## Sm₂RuGe (001) (Amm2)
r2SCAN meta-GGA results
surface energy σ: 0.94 J m-2